Simulation summary

[HSE06, of the electrons alone, at long wavelengths] Sc3Ga5O12 (scandium gallium oxide) (#230): refractive index = 1.976, birefringence magnitude = 0.000
[DFT-r2SCAN] Heusler AlCo2Ti (#225): rms Fermi velocity = 5.49 10⁵ m/s, unscreened plasma frequency along a = 3.94 eV, Drude plasma frequency for E ∥ b = 3.94 eV, plasma frequency along the c axis = 3.94 eV
[DFT-r2SCAN] V-Mn-Ga compound V2Mn3Ga (#164), (11-20) slab, slab: large: Ead of H using r²SCAN = -0.914 eV, energy of adsorption of CO (r²SCAN meta-GGA) = -1.95 eV, ΔE(H*) − ΔE(CO*) computed with r2SCAN = 1.03 eV
[HISS] CdNa2O4Si (#7): calculated electronic band gap at the HISS level = 5.09 eV, calculated Eg^dir − Eg (HISS) = 0.09 eV
[DFT-r2SCAN] Ag4Ir3O32ReS8 (#2): E_f = -1.09 eV atom⁻¹
[r2SCAN+D4] Li2C2O2N8·4H2O (#2): mean atomic volume = 8.9 Å³/atom
[DFT-r2SCAN] LiNb5O8 (lithium niobium oxide) (#14), (10-2) slab: electron work function = 3.57 eV
[DFT-r2SCAN] Sr23BeHf4O32 (strontium beryllium hafnium oxide) (#65): E_f = -3.11 eV atom⁻¹
[DFT-r2SCAN] MgMnTiS4 (magnesium manganese titanium sulfide) (#74): E_f = -1.37 eV atom⁻¹
[DFT-r2SCAN] Li-Rh compound LiRh3 (#44): calculated VBM–CBM gap = 0.00 eV
[r2SCAN+rVV10] Hf3AlO (hafnium aluminum oxide) (#63), (130) slab: surface energy per unit area = 1.95 J m-2
[r2SCAN+rVV10] InMgPSe(11-23) slab (#160) (remark: perhaps lowered by a distortion): surface energy per unit area = 0.97 J m-2
[DFT-r2SCAN] Ta2PtBe2 (P4/mbm), (111) surface: electron work function = 4.40 eV
[DFT-r2SCAN] Na2Ag4In3 (P-3m1): incompressibility = 50 GPa
[DFT-r2SCAN] Ce2SnO2 (cerium tin oxide) (#139), (102) slab: surface energy per unit area = 0.84 J m-2
[DFT-r2SCAN] Ni2Ta9S6 (nickel tantalum sulfide) (#189): shear modulus G = 66 GPa, Young's modulus of elasticity = 172 GPa
[r2SCAN+rVV10] LaRuGa3 (I4mm): mean atomic volume = 19.5 Å³/atom
[DD-RSH-CAM with spin-orbit coupling] AgZn3InS5 (silver zinc indium sulfide) (#4): calculated DD-RSH-CAM minimum direct gap minus fundamental gap = 0.00 eV
[G0W0 with spin-orbit coupling] CsF7Sb2 (#15): calculated VBM–CBM gap = 7.46 eV
[r2SCAN+rVV10] Ba2BiFeSe5 (barium bismuth iron selenide) (#62): calculated VBM–CBM gap = 1.09 eV
[DFT-r2SCAN] Pd-Ag-Sn compound Pd14AgSn (#123): incompressibility = 175 GPa
[DFT-r2SCAN] Sr-Rh-Sn compound Sr3Rh2Sn7 (#65), (021) slab: electron work function = 3.00 eV
[DFT-r2SCAN] Sr4Ca11CrO16 (strontium calcium chromium oxide) (#139), (112) slab: surface energy per unit area = 1.47 J m-2
[DFT-r2SCAN] Mn10Pb3Si3 (manganese lead silicide) (#8): shear modulus G = 25 GPa, Young's modulus of elasticity = 65 GPa
[r2SCAN+rVV10] Zr-Ga compound ZrGa2 (#65): shear modulus G = 73 GPa, Young's modulus of elasticity = 180 GPa
[DFT-r2SCAN] diniobium carbide(0001) slab (#164) (remark: on (0001), with the saddle 0.56 eV below the gas): r²SCAN barrier height Eb for dissociative chemisorption of gaseous H2 = 0 eV
[DFT-r2SCAN] CdGa4P4S (#160): incompressibility = 81 GPa
[DFT-r2SCAN] Th-Cu-Al compound ThCuAl2 (#63): E_f = -0.48 eV atom⁻¹
[DFT-r2SCAN] rock-salt indium phosphide, N_i defect (remark: sensitive to the k-mesh): binding energy of an extra nitrogen atom to the host lattice = -0.56 eV
[DFT-PBEsol] Ti4Al (Imma), (105) surface: electron work function = 4.31 eV
[DFT-r2SCAN] AgHg2GaS4 (silver mercury gallium sulfide) (#82): incompressibility = 63 GPa
[r2SCAN+rVV10] wurtz-stannite Ag2CdS4Si: E_f = -0.56 eV atom⁻¹